Calculated properties

Formula	Symmetry	Functional	Real part of the dielectric constant at a wavelength of 633 nm	Dielectric loss factor ε″ at 633 nm wavelength
BaLaZn₄	Imm2	r2SCAN meta-GGA	-5.9	19
Pd₃AuP₈	R3̄	r2SCAN meta-GGA	14	23
Ca₂Pd₆Ge	P3̄m1	r2SCAN meta-GGA	-1.0	18
LaYNi₄Sn₂	P6̄m2	r2SCAN meta-GGA	-2.0	14
NdZnIn	P63/mmc	r2SCAN meta-GGA	1.8	13
LaSc2Au4Zn	R-3m	r2SCAN meta-GGA	-7.5	10
BaRuAl₄	Pmma	r2SCAN meta-GGA	3.6	14
TaPt5	Cmmm	r2SCAN meta-GGA	5.8	38